Calculated properties

## CTi [Fm-3m], brittle cleavage parallel to the (210) crystallographic plane, cleavage across an interplanar gap of 0.97 Å, exposing Ti and C atoms on each side
r²SCAN results
remark: not checked against measurements
sum of the unrelaxed surface energies of the two cleavage faces (γ1 + γ2): 6.75 J/m^2
maximum traction under rigid separation: 44.2 GPa
opening displacement at peak traction: 0.55 angstrom
rigid decohesion energy per bond crossing the cleavage plane: 1.47 eV

## Al2O3 [R-3c], brittle cleavage parallel to the (10-14) crystallographic plane, corundum-type structure, a cut that shares one atomic plane's atoms between the two sides, with O outermost on both sides
r²SCAN+rVV10 on r²SCAN geometries results
remark: not checked against measurements; this cut was chosen for its relaxed work, and a flat one may break fewer bonds
sum of the unrelaxed surface energies of the two cleavage faces (γ1 + γ2): 7.27 J/m^2
rigid-block cohesive strength estimated at the separation of maximum traction in r2SCAN: 47.6 GPa

## Al3Zr [I4/mmm], brittle cleavage parallel to the (110) crystallographic plane, D0₂₃ structure, cleavage through one atomic plane with its atoms split between the two halves, Al outermost on both sides
r²SCAN+rVV10 on r²SCAN geometries results
remark: not checked against measurements; r2SCAN probably overstates the clean faces' magnetism; this cut was chosen for its relaxed work, and a flat one may break fewer bonds
sum of the unrelaxed surface energies of the two cleavage faces (γ1 + γ2): 4.18 J/m^2
rigid-block cohesive strength estimated at the separation of maximum traction in r2SCAN: 25.0 GPa

## O2Ru [P4_2/mnm], brittle cleavage parallel to the (001) crystallographic plane, tetragonal rutile structure, split between adjacent atomic planes spaced 1.55 Å apart, each face exposing both ruthenium and oxygen
RPBE on rescaled r²SCAN geometries results
remark: not checked against measurements; alternating moments, which are left out, would lower it
sum of the unrelaxed surface energies of the two cleavage faces (γ1 + γ2): 3.85 J/m^2
rigid-block cohesive strength estimated at the separation of maximum traction in r2SCAN: 37.6 GPa

## BaF2 [Fm-3m], cleavage on the (100) plane, fluorite-type structure, a cut that shares one atomic plane's atoms between the two sides, with F outermost on both sides
PBEsol on rescaled r²SCAN geometries results
remark: not checked against measurements; this cut was chosen for its relaxed work, and a flat one may break fewer bonds
sum of the unrelaxed surface energies of the two cleavage faces (γ1 + γ2): 1.895 J/m^2
rigid-block cohesive strength estimated at the separation of maximum traction in r2SCAN: 12.0 GPa

## HfO2 [P42/nmc], cleavage on the (100) plane, tetragonal structure, cut between atomic planes 1.79 Å apart, with Hf and O outermost on both sides
r²SCAN+rVV10 on r²SCAN geometries results
remark: not checked against measurements
sum of the unrelaxed surface energies of the two cleavage faces (γ1 + γ2): 5.49 J/m^2
rigid-block cohesive strength estimated at the separation of maximum traction in r2SCAN: 38.1 GPa

## AsNb [I4_1md], brittle cleavage parallel to the (001) crystallographic plane, structure type: NbAs, bulk layer spacing at the cut: 1.97 Å, terminations of the two faces: Nb/As
RPBE on rescaled r²SCAN geometries results
remark: not checked against measurements
sum of the unrelaxed surface energies of the two cleavage faces (γ1 + γ2): 3.60 J/m^2
rigid-block cohesive strength estimated at the separation of maximum traction in r2SCAN: 25.8 GPa